DFT results

Task: estimate the GGA-PBE result for a neutral C interstitial in TiSiC2 [P63mc] (32-atom cell).
Answer: largest shift of a host atom 0.513 Å

Task: estimate the GGA-PBE result for S_i (q = 0) in alpha-MnSO4 (36 atoms per supercell).
Answer: largest shift of a host atom 1.952 Å

Q: What does GGA-PBE give for a neutral Ga interstitial in InGa3AlAs5 [Cm] (30-atom cell)?
A: The largest shift of a host atom is 0.143 Å.

Task: estimate the GGA-PBE result for Vac_O (q = 0) (4-fold site) in trigonal cesium scandium vanadium oxide (Cs3ScV2O8) [#164] (28 atoms per supercell).
Answer: largest shift of a host atom 0.621 Å

Q: What does r²SCAN give for N_i (q = 0) in rhombohedral tungsten vanadium nitride (WV6N7) [#148] (28 atoms per supercell)?
A: The largest shift of a host atom is 0.589 Å.

Task: estimate the PBE+D3(BJ) result for Sn_i (q = 0) in monoclinic zirconium tin telluride (ZrSnTe4) [#10] (24 atoms per supercell).
Answer: largest shift of a host atom 0.295 Å

Task: estimate the GGA-PBE result for Cu_i (q = 0) in monoclinic calcium lanthanum copper germanide (CaLaCu4Ge4) [#12] (30 atoms per supercell).
Answer: largest shift of a host atom 0.425 Å

Q: What does GGA-PBEsol give for Mo_i (q = 0) in trigonal CdSiMoO6 [#149] (27 atoms per supercell)?
A: The largest shift of a host atom is 0.183 Å.